formula & system & functional & remark & electron-impact ionization rate constant (Maxwellian EEDF, Te = 2 eV) [m³/s] & electron-impact ionization rate constant (Maxwellian EEDF, Te = 3 eV) [m³/s] & electron-impact ionization rate constant (Maxwellian EEDF, Te = 5 eV) [m³/s] & electron-impact ionization rate constant (Maxwellian EEDF, Te = 10 eV) [m³/s] \\
\hline
gaseous Co(NMe2) & name: (dimethylamido)cobalt & binary-encounter-Bethe (BEB) theory on Hartree-Fock orbitals with an ωB97M-V threshold & not checked against measurements; its ionization threshold is unsure; Hartree-Fock's electronic state may differ from DFT's; a ground state's spin is unsure; spin-contaminated & 1.1e-15 & 5.3e-15 & 2.3e-14 & 9.2e-14 \\
gaseous Ge(SiMe3)Cl3 & name: trichloro(trimethylsilyl)germane & binary-encounter-Bethe (BEB) theory on Hartree-Fock orbitals with an ωB97M-V threshold & not checked against measurements & 3.7e-16 & 3.6e-15 & 2.7e-14 & 1.6e-13 \\